We ran DFT-PBEsol on the WPd4Au(110) surface [No. 47] (film thickness 9.1 Å) and found that its density of states within about 0.2 eV of the Fermi energy is 0.615 states/eV per atom.
We ran DFT (r2SCAN) on the point defect Ga_{Co} in cobalt(II) chromite [No. 141] (substitution level 1/4) and found that its total spin magnetic moment of the cell is 16 μB and its maximum atom-resolved spin moment is 2.945 μB.
When CsYSnCl6 [No. 149] is calculated with DFT (LDA) (remark: doubtful: it includes the strain energy of another functional's geometry), the heat of formation is -2.0 eV atom⁻¹.
When the thallium gallium selenide(100) surface [No. 140] (film thickness 15.9 Å) is calculated with DFT (r2SCAN), the calculated electronic band gap is 1.0 eV. Experimentally, bulk TlGaSe2 (C2/c) has a band gap of 1.93 eV.
When Ni4Cu [No. 139] is calculated with DFT (r2SCAN), the density of states within about 0.4 eV of the Fermi energy is 1.074 states/eV per atom, the near-EF spin polarization is -71.84 %, the G_VRH is 93.79 GPa, the Hill Young's modulus EH is 244.2 GPa, the maximum atom-resolved spin moment is 0.814 μB and the ν (Hill average) is 0.302.
We ran r2SCAN+rVV10 on Pb substituting for In in Sc3Pd2In3 [P-62m] (1 in 9) and found that its density of states within about 0.4 eV of the Fermi energy is 0.533 states/eV per atom.
When the (100) surface of Ga3NAsSb [Imm2] (3.7 Å film) is calculated with DFT-PBEsol, the work function φ is 4.5 eV.
We ran SevenNet-l3i5 (machine-learned potential) on the point defect Sr_{Ca} in Ca2RhPt3Si4 [No. 21] (substitution level 1/6) and found that its substitution energy is 0.3 eV.
When ZrTi3V2C6 [No. 12] is calculated with hybrid DFT (HSE06) (remark: doubtful: it includes the strain energy of another functional's geometry), the heat of formation is -0.8 eV atom⁻¹.
We ran r2SCAN-L on TaCu2Al [P4mm] (remark: doubtful: it includes the strain energy of another functional's geometry) and found that its heat of formation is -0.1 eV atom⁻¹.
We ran rev-vdW-DF2 on the point defect C_{i}[0] in SrMoNiP2 [No. 119] (25-atom supercell, referenced to the pure elements) (remark: doubtful: it includes the strain energy of another functional's geometry) and found that its ΔEf is 1.1 eV.
When an atomically thin sheet of MgPb2I6 [No. 12] (layer count 1) is calculated with r2SCAN+rVV10+SOC (remark: doubtful: it includes the strain energy of another functional's geometry), the heat of formation is -1.0 eV atom⁻¹.
We ran hybrid DFT (HSE06) on Sc7MoN8 [No. 69] (two solute atoms near each other) and found that its density of states within about 0.4 eV of the Fermi energy is 0.067 states/eV per atom.
We ran DFT (r2SCAN) on the point defect Zn_{Pt} (site 2 of 3) in Pt5Al [No. 12] (substitution level 1/30) and found that its length of lattice vector a is 11.88 Å, its cell parameter along the b axis is 2.820 Å, its unit cell dimension c is 5.547 Å, its mean distance between the dopant and its 12 nearest neighbours is 2.771 Å and its atomic volume change ΔΩ/Ω0 is -0.121 %.
We ran PET-OMAD-S (machine-learned potential) on Al11InSb12 [No. 8] (remark: doubtful: it relaxed to a cell whose proportions differ from the given one's by over 8%) and found that its bulk modulus B0 is 56 GPa.
When AlIn3SbTe3 [No. 71] is calculated with DFT-PBEsol, the density of states within about 0.4 eV of the Fermi energy is 0.344 states/eV per atom.